Calculated properties

Q: What does r2SCAN shifted to the HSE06 gap give for CuVO3 (space group Cm)?
A: The refractive index at 589 nm for light polarized along c is 3.03, the refractive index at 589 nm for light polarized along b is 3.44 and the n(589 nm) for E ⊥ bc is 4.23.

Q: What does r2SCAN+rVV10 shifted to the HSE06 gap give for C8H11Cl2NPtSe (space group P-1)?
A: The principal refractive index at 589 nm (34° from a) is 1.80, the refractive index n for 589 nm light polarised at 47° to the c axis is 1.96 and the 589 nm refractive index along an indicatrix axis inclined at 35° to b is 2.02.

Q: What does r2SCAN+rVV10 shifted to the HSE06 gap give for AsBr5Cl6 (space group P-1)?
A: The principal refractive index at 589 nm (60° from a) is 1.92, the refractive index n for 589 nm light polarised at 43° to the c axis is 2.47 and the principal refractive index at 589 nm (42° from a) is 2.99.

Task: estimate the r2SCAN shifted to the HSE06 gap result for Ag2ScGaS4 (space group I-4).
Answer: ordinary refractive index at 589 nm 2.57 and refractive index at 589 nm for light polarized along c 2.56